Task: estimate the HSE06 ΔSCF on r²SCAN+rVV10 geometries result for a surface O atom (bonded to Si, and to Ge of the adsorbate; 0.3 Å below the adsorbate-free surface's top heavy atom) beside the adsorbed product of the step O-GeCl3* + Sb(SiMe3)3 → O-GeCl2(Sb(SiMe3)2)* + SiMe3Cl (earlier: GeCl4 binds at O-H and loses Cl as HCl) on hydroxylated α-cristobalite SiO<sub>2</sub>(101) (single silanols, 4.9 OH/nm²) (coverage 0.61 per nm²) (remark: its lab check passed, but had no case like this; the product may have lower forms; less sure, as electrons probably drifted into a level that the hole pulls down).
Answer: core-level O 1s binding energy (from the vacuum level of the adsorbate-free surface, calibrated to one measured line) 537.28 eV and core-level O 1s binding-energy shift (relative to the substrate's own line) -0.67 eV